[rev-vdW-DF2] a bilayer of MoSSe (Se-Mo-S from the bottom) on MoSSe (S-Mo-Se from the bottom) in AbA AbA stacking, under a vertical pressure of 8 GPa, sites lettered from the bottom, anions in capitals (remark: not checked against measurements; sensitive to the choice of valence shells): enthalpy relative to AbA BcB stacking = 322.94 meV per unit cell, d_int (distance between the layers' facing atomic planes) = 3.260 Å